{"compound": "Ti-Pt compound Ti2Pt3", "space_group": "Cmcm", "method": "Eliashberg theory (on r2SCAN's linear response, with PBEsol's spin-orbit correction)", "Sommerfeld coefficient γ in r2SCAN, with any correction for spin-orbit coupling [mJ/(mol K²)]": 9.62, "superconducting temperature by anisotropic Eliashberg theory in r2SCAN, with any correction for spin-orbit coupling [K]": 0.6, "electron-phonon coupling λ": 0.46, "superconducting temperature by isotropic Eliashberg theory [K]": 0.5, "London penetration depth without defects in r2SCAN, with any correction for spin-orbit coupling [nm]": 74, "coherence length without defects in r2SCAN, with any correction for spin-orbit coupling [nm]": 668}
{"compound": "ordered Mg0.125Zn0.875O", "space_group": "Cm", "method": "r²SCAN", "largest coupling of a longitudinal thickness vibration [%]": 9.2, "largest longitudinal piezoelectric strain coefficient [pC/N]": 12.6, "largest longitudinal piezoelectric stress coefficient [C/m²]": 1.32, "largest transverse coefficient e31,f of a clamped film [C/m²]": 1.34, "largest longitudinal piezoelectric voltage coefficient [mV m/N]": 120.0, "largest harvesting figure e31,f²/ε [GPa]": 20.3}